Compound; System; Theory; Remark; Result
substrate-free ZrO2 film 3 cation layers thick, cut parallel to the (110) plane of the cubic Fm-3m crystal; pristine surface, fixed symmetry; r²SCAN+rVV10; "not checked against measurements; keeps its phase only while its symmetry is held"; "average Bader charge on the cations of cation plane 1, counting inwards from the surface (mean of the two sides) 2.63 e; average Bader charge on the cations of cation plane 2, counting inwards from the surface (mean of the two sides) 2.70 e"
free-standing rhombohedral (R3) HfO2(111) slab with 5 cation layers; indexed on a 5.1 × 5.1 × 5.1 Å cell, at -1.5% biaxial strain, bare, faces named by its polarization as cut; r²SCAN+rVV10; "not checked against measurements; the film left that phase as it relaxed, and what it became depends on the search"; "layer-averaged cation Bader charge (cation layer 1, numbered from the positive face of the polarisation) 2.67 e; layer-averaged cation Bader charge (cation layer 2, numbered from the positive face of the polarisation) 2.68 e; layer-averaged cation Bader charge (cation layer 3, numbered from the positive face of the polarisation) 2.68 e; layer-averaged cation Bader charge (cation layer 4, numbered from the positive face of the polarisation) 2.68 e; layer-averaged cation Bader charge (cation layer 5, numbered from the positive face of the polarisation) 2.67 e"
m-Hf0.5Zr0.5O2 (-111) slab in vacuum (P21/c, 5 cation layers); Hf and Zr on alternate atomic planes, top and bottom surfaces each with 4 × (2 F in place of one O) per 44 Å² cell; r²SCAN+rVV10; not checked against measurements; "avg. cation Bader charge, cation layer no. 1 from higher-vacuum-level surface 2.74 e; avg. cation Bader charge, cation layer no. 2 from higher-vacuum-level surface 2.67 e; avg. cation Bader charge, cation layer no. 3 from higher-vacuum-level surface 2.67 e; avg. cation Bader charge, cation layer no. 4 from higher-vacuum-level surface 2.67 e; avg. cation Bader charge, cation layer no. 5 from higher-vacuum-level surface 2.74 e"